At the r2SCAN+rVV10 level, LaYNiS5 (space group Pmc21) shows a net spin moment of 0.0 μ_B/atom.

At the r²SCAN level, Rh2SiSe5 (space group P2/m) shows a net spin moment of 0.0 μ_B/atom.

According to r²SCAN, InBiO<sub>3</sub> (space group Pbam) has a calculated energy band gap of 3.1 eV.

According to GGA-PBEsol, ZnPt<sub>4</sub>Pd<sub>6</sub>Co<sub>4</sub> (space group I4/mmm) has a density of 14.07 g/cm^3, a decomposition energy (negative if stable) of 41 meV atom⁻¹ and an electronic density of states at the Fermi level N(E<sub>F</sub>) of 0.95 per eV per atom.

According to r²SCAN, Ni<sub>2</sub>CaNaN<sub>2</sub> (space group P4<sub>2</sub>/nnm) (remark: the magnetic order is undecided) has a net spin moment of 0.0 μ_B/atom.

At the r2SCAN+U+rVV10 level, TiTaF7 (space group P21) shows a density of 5.46 g/cm^3 and a decomposition energy (negative if stable) of 47 meV atom⁻¹.

At the r2SCAN+DMFT at 600 K with a fixed double counting, paramagnetic level, Ti<sub>3</sub>ZrN<sub>4</sub> (space group Pm-3m) shows a charge gap of the paramagnetic DMFT solution of 0.0 eV, a mass renormalisation factor within DMFT of 1.21, a coefficient of the T-linear electronic heat capacity per formula unit in DMFT of 9.6 mJ/(mol K²), a maximum DMFT instantaneous local moment √⟨m_z²⟩ of 1.45 μB and a largest long-lived local moment along one axis in paramagnetic DMFT of 0.10 μB.

At the r2SCAN+rVV10 level, MoPNSe<sub>3</sub> (space group P-1) shows a net spin moment of 0.0 μ_B/atom.

According to GGA-PBEsol, VTi<sub>3</sub>B<sub>4</sub> (space group Pm) has a net spin moment of 0.0 μ_B/atom.

At the r2SCAN with spin-orbit coupling, self-consistent level, Fe<sub>9</sub>C (space group P6<sub>3</sub>mc) shows a MCA constant K from self-consistent r2SCAN calculations of 0.98 MJ/m³ and a MAE per magnetic atom (r2SCAN, self-consistent) of 0.077 meV.

At the r2SCAN+rVV10 level, WSnO<sub>3</sub> (space group P1) shows an average volume per atom of 15 Å³/atom.

At the r²SCAN level, Ga<sub>7</sub>Cr<sub>2</sub>Ge (space group R-3m) shows an average volume per atom of 17 Å³/atom.